First-principles data

SnSi4C3Ge2 (P3m1), neutral Si-site vacancy (V_Si) (site 3 of 4), 30-atom supercell, elemental reference states / PBE / E_form 1.9 eV
MoIr (R-3m), neutral Ir-site vacancy (V_Ir), 32-atom host supercell, Ir-rich regime / r2SCAN+SOC (remark: doubtful: it includes the strain energy of another functional's geometry) / E_form 3.1 eV
InGa2N3 (P3m1), neutral Ga-site vacancy (V_Ga) (site 1 of 4), 36-atom supercell, elemental reference states / PBE (remark: doubtful) / E_form 6.6 eV
RuNiAl2 (P4/mmm), neutral Al-on-Ru antisite (Al_Ru), 32-atom supercell, elemental reference states / PBE / E_form 1.4 eV